Computed values

| compound | space group | system | functional | remark | result |
|---|---|---|---|---|---|
| orthorhombic TiGeO4 | Cmmm | chlorine atom occupying an oxygen lattice site (Cl(O)), Wyck. 4h, x/a = 0.2, y/b = 0, z/c = 0.5, allowed chemical potentials that minimize the defect's E_f | r²SCAN with HSE06 band edges | further charges may be stable | energy of defect formation with the Fermi level at the gap centre 1.67 eV |
| FeSe2(101) on top of GaAs(110) | - | - | r²SCAN+rVV10 with HSE06 band edges | - | Ev(FeSe2) - Ev(GaAs) -0.23 eV; Ec(FeSe2) - Ec(GaAs) 0.01 eV |
| MnPO4·H2O | C2/c | - | r²SCAN + spin-orbit coupling | - | m_orb(Mn) for M ∥ [1 0 0.93] -0.019 μB; Mn orbital moment for magnetization along the b axis -0.009 μB |
| La2PdAu | Amm2 | - | r2SCAN | - | electric field gradient Vzz at Au 15.3 ×10²¹ V/m²; asymmetry parameter η of the Au EFG tensor 0.07 |
| triclinic Ba4La3F17 | P1 | barium antisite on the lanthanum site (Ba(La)), 1a (0.34, 0.21, 0.91), allowed μi giving the lowest defect ΔHf | r²SCAN with HSE06 band edges | further charges may be stable; Its formation energy is below zero at every Fermi level, so either the crystal takes up this defect in bulk, or a competing phase that would limit it isn't listed | energy of defect formation with the Fermi level at the gap centre -1.92 eV |
| monoclinic Nb2SiTe4 | P2_1/c | arsenic atom occupying a tellurium lattice site (As(Te)), 4e (0.38, 0.52, 0.62) | HSE06 | - | transition level ε(0/−1) measured from the VBM 0.06 eV; transition level ε(0/−1) measured down from the CBM 0.31 eV |
| tetragonal Pt7GaGe2 | I4/mmm | - | r2SCAN | - | electric field gradient Vzz at Ge 0.20 ×10²¹ V/m² |
| cubic Y12Co6Au | Im-3 | - | r2SCAN | - | electric field gradient Vzz at Au 0.00 ×10²¹ V/m² |